Simulation summary

a-InGaZnO4 (cooling rate 270 K/ps), In atom (bonded to 5 O; 3.99 Å from the defect) at an O vacancy (charge 0; the missing O was bonded to 2 In and 1 Zn; nearest metals Zn at 1.7 Å, In at 1.8 Å, In at 2.3 Å, Ga at 3.2 Å and Ga at 3.2 Å) by LAK on r²SCAN geometries (remark: such values missed their lab check, which had only other elements; a learned potential made the glass) -> quadrupole coupling constant C_Q of ¹¹⁵In 199 MHz